DFT results

When tetragonal Ir3CuAl4 (space group I4/mmm, #139) (I4/mmm order with 42% unlike pairs) is calculated with vdW-DF-C09 (remark: doubtful: it includes the strain energy of another functional's geometry), the ΔE vs. P4/mmm order is 4.935 meV per atom.